Q: What does PBEsol ΔSCF on r2SCAN+rVV10 geometries give for a surface Hf atom (bonded to 5 O, and to F of the adsorbate; 2.0 Å below the adsorbate-free surface's top heavy atom) beside reacted NF3 (split into FN (on O) and 2 × F (on Hf)) on hydroxylated monoclinic HfO2(-111), with 2.3 terminal OH and 2.3 bridging OH per nm² (coverage 0.76 per nm²) (remark: its lab check passed, but had no case like this; its calibration, in a metal, may not carry over; other products may be lower; less sure for a transition metal in a compound)?
A: The Hf 4f7/2 XPS peak position on a binding-energy scale zeroed at the adsorbate-free surface's vacuum level and calibrated with one measured line is 21.38 eV.